{"formula": "NiRhB", "sg": "F-43m, cubic", "xc": "DFT (r2SCAN)", "E_f [eV per atom]": -0.28}